Simulation summary

Q: What does r2SCAN+rVV10 give for the reaction HfCl2* + F* + SiCl4(g) → HfCl3* + SiFCl3(g) at a top Hf atom (originally bonded to 6 F) on HfF4 (-111) (1.78 nm^2 surface supercell) (remark: not checked against measurements; a state may be metastable)?
A: The ΔE of ligand uptake is -0.01 eV.

Task: estimate the RPBE//r2SCAN+rVV10 result for the reaction Al* + F* + SiI4(g) → AlI* + SiFI3(g) at a top Al atom (originally bonded to 5 F) on α-AlF3 (11-20) (1.39 nm^2 surface supercell) (remark: not checked against measurements).
Answer: ΔE of ligand uptake 0.09 eV

Task: estimate the r2SCAN+rVV10 result for the reaction ZrCl2* + F* + SiCl4(g) → ZrCl3* + SiFCl3(g) at a top Zr atom (originally bonded to 6 F; already out on the surface, 6.4 Å from its lattice site) on fluorinated (-111) facet of m-ZrO2 carrying 18.0 F per square nanometre (with surface reconstruction, 1.33 nm² surface cell) (remark: not checked against measurements; the surface has many rebuilt forms, and lower ones may exist; the surface is metastable, as it has a lower form).
Answer: ΔE of ligand uptake -0.29 eV

Q: What does r2SCAN+rVV10 give for the reaction Ga* + F* + NH3(g) → Ga(NH2)* + HF(g) at a top Ga atom (originally bonded to 5 F) on 5-fold site on the GaF3(01-12) surface (2.01 nm^2 surface supercell) (remark: not checked against measurements)?
A: The ΔE of ligand uptake is -0.37 eV.

Task: estimate the HSE06-D3(BJ)//r2SCAN+rVV10 result for the reaction Zr* + PMe3(g) → Zr(PMe3)* at a top Zr atom (originally bonded to 6 F) on amorphous form of ZrF4 (1.39 nm^2 surface supercell) (remark: not checked against measurements; one site of one small amorphous model).
Answer: ΔE of ligand uptake -1.54 eV

Q: What does ωB97M-V//r2SCAN+rVV10 give for the reaction Ga(NMe2)2* + F* + Ga(NMe2)3(g) → Ga(NMe2)3* + GaF(NMe2)2(g) at a top Ga atom (originally bonded to 3 N and 3 F) on GaN(0001) with 3 F per 4 outermost Ga atoms (1.40 nm^2 surface supercell) (remark: not checked against measurements; a state may be metastable; includes a rearrangement of the surface; the polar slab has an unscreened field)?
A: The ΔE of ligand uptake is 0.93 eV.